formula, case, method, remark, result
In-Zn-O in the amorphous phase (In:Zn at. ratio 1:2), "Zn atom (bonded to 4 O; 3.03 Å from the defect) at an O vacancy holding two H (charge 0; as two H on metals; the missing O was bonded to 2 In and 2 Zn; nearest metals In at 2.1 Å, Zn at 2.2 Å, Zn at 2.4 Å, In at 2.8 Å and Zn at 3.0 Å)", LAK on r2SCAN geometries, such values missed their lab check; a learned potential made the glass; includes a lasting rearrangement of the glass, ⁶⁷Zn quadrupolar coupling constant C_Q 32.1 MHz
Ga-Zn-O in the amorphous phase (Ga:Zn at. ratio 1:5), "Zn atom (with a share of the trapped electrons; neighbours O at 2.01, 2.07 and 2.16 Å; nearest metal Zn at 2.44 Å; 1.72 Å from the defect) at an O vacancy (charge 0; the missing O was bonded to 4 Zn; nearest metals Zn at 1.5 Å, Zn at 1.7 Å, Zn at 2.4 Å, Zn at 2.9 Å and Zn at 3.0 Å)", HSE06 on r2SCAN geometries, such values missed their lab check; a learned potential made the glass; includes a lasting rearrangement of the glass, ⁶⁷Zn quadrupolar coupling constant C_Q 17.7 MHz; quadrupole asymmetry parameter η 0.87
amorphous In-Zn oxide (In:Zn = 1:5), "Zn atom (bonded to 4 O; 3.78 Å from the defect) at interstitial H (charge -1; as a hydroxyl; nearest metals Zn at 2.3 Å, Zn at 2.5 Å, Zn at 2.5 Å, Zn at 2.5 Å and In at 2.8 Å)", LAK on r2SCAN geometries, "such values missed their lab check; a learned potential made the glass; it may ionize in a larger cell; metals trap two of the electrons, and in HSE06 such forms are almost never as stable as charge +1; includes a lasting rearrangement of the glass", ⁶⁷Zn quadrupolar coupling constant C_Q 11.9 MHz